r2SCAN run on Pd3Y2Ca2 (R-3m) finished: unscreened intraband plasma energy = 3.44 eV, lowest of the three principal unscreened plasma energies = 2.90 eV, energy of the lowest plasmon mode = 10.78 eV, plasmonic quality factor −ε1/ε2 at 633 nm = 0.64, solar absorptance αs (opaque) = 39 %, visible light transmittance of a 10 nm film = 44 %
r2SCAN+rVV10 run on CdPb4Te5 (I4/mmm) finished: valence-band separation Ev1 − Ev2 = 0.06 eV
r2SCAN run on AlCu (I4_1/amd) finished: maximum ρλ over the transport axes = 9.15 ×10⁻¹⁶ Ω m²
r2SCAN run on Zr3S (Cmcm) finished: elastic constant C44 = 56.9 GPa, elastic constant C55 = 77.7 GPa, elastic constant C66 = 63.1 GPa
r2SCAN run on FeLa2Si2 (C2/m) finished: net spin moment = 0.00 Bohr magnetons per atom
r2SCAN run on MnNbTa2 (P4/mmm) finished: intensity reflection coefficient at 450 nm = 55 %, intensity reflection coefficient at 550 nm = 55 %, intensity reflection coefficient at 633 nm = 56 %, intensity reflection coefficient at 650 nm = 57 %
r2SCAN run on Ca2YSbO6 (Pc) finished: main component Vzz of the EFG tensor at Y = 9.78 ×10²¹ V/m², η of the EFG at Y = 1, main component Vzz of the EFG tensor at Sb = -3.67 ×10²¹ V/m², η of the EFG at Sb = 0.50, Sb quadrupolar coupling constant CQ (absolute value) = 48.2 MHz, maximum antimony nuclear quadrupole resonance (NQR) frequency = 13.8 MHz
r2SCAN run on Au2Ni3Sr (P6/mmm) finished: spectral width of the indefinite-permittivity range = 0.00 eV, mean ε2 over 800–2500 nm (interband only, no Drude term) = 31
HSE06 run on MoTl2SCl5 (I4mm) finished: highest Mo on-site moment magnitude within atom-centered spheres = 0.76 Bohr magnetons, highest S on-site moment magnitude within atom-centered spheres = 0.15 Bohr magnetons
r2SCAN run on SnAgEr (P6_3mc) finished: intensity reflection coefficient at 450 nm = 48 %, intensity reflection coefficient at 550 nm = 56 %, intensity reflection coefficient at 633 nm = 58 %, intensity reflection coefficient at 650 nm = 57 %
r2SCAN run on InAsO4·H2O (P-1) finished: K/μ = 1.40, vl = 4.70 km s⁻¹, shear wave velocity = 2.85 km s⁻¹, average sound velocity = 3.15 km s⁻¹, T_Debye = 421 K, minimum lattice thermal conductivity κ_min = 1.2 W m-1 K-1
r2SCAN run on Au2Ag5Pd (Cm) finished: electronic DOS at the Fermi energy = 0.25 per eV per atom